Computed values

compound	space group	case	method	c-axis resistivity–mean free path product [10⁻¹⁶ Ω m²]
gamma-TiAl	P4/mmm	1 + 1 superlattice	DFT-LDA	10.13
hexagonal PtCu	P-6m2	fixed AlCu cell	DFT (PBEsol)	18.25
hexagonal LuAuSn	P63mc	-	DFT (PBEsol)	123.9
rutile iridium oxide	-	-	DFT (PBEsol)	15.24